Calculated properties

Within B3LYP-D4/C-PCM, the second intermediate in the aqueous cleavage of the Si-Si bond of Si(SiH3)F2-SiH3 (a cluster model of silicon) by HF2⁻ (1 further explicit water, etchant at 1 mol/L, associative path; at this point: with the bond broken and a new group on the center) is found to have a Si-Si bond distance (bond to the leaving group) of 3.993 Å.